According to r²SCAN+rVV10, VAgP2S6 [P2/c] has a mean Bader basin volume (Ag) of 18.3 Å³, a mean Bader basin volume (V) of 9.9 Å³, a mean Bader basin volume (P) of 10.7 Å³ and a mean Bader basin volume (S) of 25.9 Å³. According to r²SCAN+rVV10, C14H14CuN2O6 [P-1] has an energy above hull of 227 meV/atom, a cohesive energy of 4.97 eV/atom and a density of 1.70 g/cm³. At the DFT (r2SCAN) level, Co2YLa [Amm2] shows a field gradient Vzz (La) of 7.45 ×10²¹ V/m², a field gradient's asymmetry (La) of 0.43, a quadrupole coupling size (La) of 37.1 MHz, a highest NQR line (La) of 7.81 MHz, a field gradient Vzz (Y) of 3.60 ×10²¹ V/m² and a field gradient's asymmetry (Y) of 0.50. At the r²SCAN+rVV10 level, Ba8Sb5S [I-4] shows a field gradient Vzz (S) of 1.90 ×10²¹ V/m², a field gradient's asymmetry (S) of 0.00, a quadrupole coupling size (S) of 3.19 MHz and a highest NQR line (S) of 1.60 MHz. At the r²SCAN+U level, Mn2MgSr3O7 [Pmm2] shows an electrons per atom (filled shells, Mn 3d) of 5.0, a band centre from the Fermi level (filled shells, Mn 3d) of -4.47 eV, an electrons per atom (filled shells, O 2p) of 5.3 and a band centre from the Fermi level (filled shells, O 2p) of -3.84 eV. At the r²SCAN+rVV10 level, YCmSe3 [Cmcm] shows an energy above hull of 11 meV/atom, a cohesive energy of 5.44 eV/atom, a density of 7.26 g/cm³, a net moment of 0.00 μB per formula unit and a formation energy with spin-orbit coupling of -2.106 eV/atom. At the hybrid DFT (HSE06) level, SnPt5Si [P4/mmm] shows a computed band gap with spin-orbit coupling of 0.00 eV. According to hybrid DFT (HSE06), MgCoP2O7 [C2] has a computed band gap of 5.02 eV. At the r²SCAN+rVV10 level, C20H14Te2 [C2/c] shows a formation energy of 0.06 eV/atom. At the DFT (r2SCAN) level, Zn2Au2LaCa [P-3m1] shows an absorption of a small sphere in water (400 to 700 nm) of 27 μm²/μm³ and an absorption of a small sphere in water (700 to 1350 nm) of 6.1 μm²/μm³. According to hybrid DFT (HSE06), C16H11Cl4CsO6 [P-1] has a computed least direct gap of 4.67 eV and a computed band gap with spin-orbit coupling of 4.51 eV. At the r²SCAN+rVV10 shifted to the HSE06 gap level, PbLaO5N [Cm] shows an onset of direct absorption at 1 per μm of 3.49 eV, a computed onset above band gap of 0.14 eV, an onset of direct absorption at 10 per μm of 3.81 eV, a direct absorption at 589 nm of 0.00 per μm and an efficiency of an ideal solar cell 0.5 μm thick by direct absorption of 1.2 %. According to DFT (r2SCAN), aluminum niobate [C2/m] has a hole mass (along b) of 5.5 m_e and a hole mass (at 2° from a) of 6.6 m_e. According to DFT (r2SCAN), PaBa2RbO5 [Immm] has a quadrupole coupling size (Ba) of 61.6 MHz, a highest NQR line (Ba) of 32.0 MHz, a field gradient Vzz (Pa) of -27.0 ×10²¹ V/m² and a field gradient's asymmetry (Pa) of 0.80. At the DFT (r2SCAN) level, Sc8C2N3 [C2/m] shows an elastic constant (C44) of 71.8 GPa, an elastic constant (C55) of 74.1 GPa, an elastic constant (C66) of 103 GPa, an elastic constant (C15) of 10.1 GPa, an elastic constant (C25) of -9.7 GPa and an elastic constant (C35) of -2.2 GPa. At the DFT (r2SCAN) level, Au2PtMg8 [C2/m] shows a resistivity times mean free path along worst axis of 15.7 ×10⁻¹⁶ Ω m².